First-principles data

With rev-vdW-DF2, we obtain for Al(N(CH3)2)Cp adsorbed on Al-terminated NiAl(100) (remark: an adsorbate's ring lies on the surface, and has nearly left its metal) a Al-C bond length within the adsorbate of 1.98 Å.